Within r2SCAN+rVV10, Sc2MgO4 (Imma, orthorhombic) is found to have a mean atomic volume of 11.7 Å^3/atom.
Within r2SCAN, Heusler InTiPd2 is found to have a mean atomic volume of 16.4 Å^3/atom.